Simulation summary

According to transition-state theory on rev-vdW-DF2//r2SCAN+rVV10, (1,3-cyclohexadiene)(p-cymene)ruthenium adsorbed on a full inhibitor layer of bis(dimethylamino)dimethylsilane (bound by SiMe2(NMe2)2 + H* → SiC4H12N* + C2H7N; 2.1 per nm²) on amorphous SiO2 with 4.1 OH/nm² (1.45 nm² cell) (remark: not checked against measurements; one patch of a glass that a learned potential made; the slab has a lower form; with estimated vibrations) has an Arrhenius activation energy of molecular desorption at 250 °C of 0.62 eV, a log10 of the first-order rate constant for molecular desorption in s⁻¹ at 150 °C of 11.5 and a log10 of the first-order rate constant for molecular desorption in s⁻¹ at 250 °C of 13.0.
According to transition-state theory on rev-vdW-DF2//r2SCAN+rVV10, Mo(CO)6 adsorbed on a full inhibitor layer of 1,3-dimethylimidazol-2-ylidene (bound by IMe → C5H7N2* + ½ H2; 3.4 per nm²), less one molecule per cell, on bare (110) face of tungsten (1.48 nm² cell) (remark: not checked against measurements; the adsorbed molecule has taken so much charge that it has all but reacted; with estimated vibrations) has an Arrhenius activation energy of molecular desorption at 250 °C of 3.80 eV, a log10 of the first-order rate constant for molecular desorption in s⁻¹ at 150 °C of -25.8, a log10 of the first-order rate constant for molecular desorption in s⁻¹ at 250 °C of -17.1 and a log10 of the first-order rate constant for molecular desorption in s⁻¹ at 350 °C of -11.2.
At the transition-state theory on r2SCAN+rVV10 level, bis(ethylbenzene)molybdenum adsorbed on a full inhibitor layer of acetylacetone (enol) (bound by Hacac → C5H7O2* + ½ H2; 3.3 per nm²), less one molecule per cell, on bare (110) face of molybdenum (1.54 nm² cell) (remark: not checked against measurements; with estimated vibrations) shows an Arrhenius activation energy of molecular desorption at 250 °C of 0.82 eV, a log10 of the pre-exponential for desorption of the adsorbed molecule without reaction, in s⁻¹, at 250 °C of 18.4, a log10 of the first-order rate constant for molecular desorption in s⁻¹ at 150 °C of 8.6, a log10 of the first-order rate constant for molecular desorption in s⁻¹ at 250 °C of 10.5 and a log10 of the first-order rate constant for molecular desorption in s⁻¹ at 350 °C of 11.8.
At the transition-state theory on r2SCAN+rVV10 level, (cyclopentadienyl)tris(dimethylamido)hafnium adsorbed on a full inhibitor layer of benzaldehyde (bound by benzaldehyde → C7H5O* + ½ H2; 2.5 per nm²), less one molecule per cell, on bare Ru(0001) (1.57 nm² cell) (remark: not checked against measurements; with estimated vibrations) shows an Arrhenius activation energy of molecular desorption at 250 °C of 1.09 eV, a log10 of the pre-exponential for desorption of the adsorbed molecule without reaction, in s⁻¹, at 250 °C of 19.1, a log10 of the first-order rate constant for molecular desorption in s⁻¹ at 150 °C of 6.1, a log10 of the first-order rate constant for molecular desorption in s⁻¹ at 250 °C of 8.6 and a log10 of the first-order rate constant for molecular desorption in s⁻¹ at 350 °C of 10.3.
At the transition-state theory on HSE06-D3(BJ)//r2SCAN+rVV10 level, bis(ethylcyclopentadienyl)ruthenium adsorbed on a full inhibitor layer of (dimethylamino)trimethylsilane (bound by SiMe3(NMe2) + H* → SiC3H9* + C2H7N; 2.7 per nm²) on amorphous Al2O3 with 7.2 OH/nm² (1.11 nm² cell) (remark: not checked against measurements; one patch of a glass that a learned potential made; the slab has a lower form; with estimated vibrations) shows an Arrhenius activation energy of molecular desorption at 250 °C of 0.74 eV, a log10 of the first-order rate constant for molecular desorption in s⁻¹ at 150 °C of 9.4, a log10 of the first-order rate constant for molecular desorption in s⁻¹ at 250 °C of 11.1 and a log10 of the first-order rate constant for molecular desorption in s⁻¹ at 350 °C of 12.2.
At the transition-state theory on rev-vdW-DF2//r2SCAN+rVV10 level, aniline adsorbed on bare tetragonal W2N(001), of the β-Mo2N type (1.46 nm² cell) (remark: not checked against measurements; its electronic state is in doubt; the slab has a lower form) shows an Arrhenius activation energy of molecular desorption at 250 °C of 3.05 eV, a log10 of the first-order rate constant for molecular desorption in s⁻¹ at 150 °C of -17.2, a log10 of the first-order rate constant for molecular desorption in s⁻¹ at 250 °C of -10.3, a log10 of the first-order rate constant for molecular desorption in s⁻¹ at 350 °C of -5.6 and a log10 of the first-order rate constant for molecular desorption in s⁻¹ at 450 °C of -2.2.
At the transition-state theory on HSE06-D3(BJ)//r2SCAN+rVV10 level, hydridodimethylaluminium adsorbed on amorphous Si3N4 with surface densities of 4.3 NH2 and 4.3 NH per nm² (1.16 nm² cell) (remark: not checked against measurements; one patch of a glass that a learned potential made; the slab has a lower form) shows an Arrhenius activation energy of molecular desorption at 250 °C of 1.86 eV, a log10 of the first-order rate constant for molecular desorption in s⁻¹ at 150 °C of -3.3, a log10 of the first-order rate constant for molecular desorption in s⁻¹ at 250 °C of 0.9, a log10 of the first-order rate constant for molecular desorption in s⁻¹ at 350 °C of 3.8 and a log10 of the first-order rate constant for molecular desorption in s⁻¹ at 450 °C of 5.8.
At the transition-state theory on optB88-vdW//r2SCAN+rVV10 level, bis(ethylcyclopentadienyl)ruthenium adsorbed on a full inhibitor layer of ethanol (bound by EtOH + OH* → C2H5O* + H2O; 5.9 per nm²), less one molecule per cell, on amorphous HfO2 with 6.7 OH/nm² (1.19 nm² cell) (remark: not checked against measurements; one patch of a glass that a learned potential made; with estimated vibrations) shows an Arrhenius activation energy of molecular desorption at 250 °C of 1.05 eV, a log10 of the first-order rate constant for molecular desorption in s⁻¹ at 150 °C of 5.8, a log10 of the first-order rate constant for molecular desorption in s⁻¹ at 250 °C of 8.2 and a log10 of the first-order rate constant for molecular desorption in s⁻¹ at 350 °C of 9.8.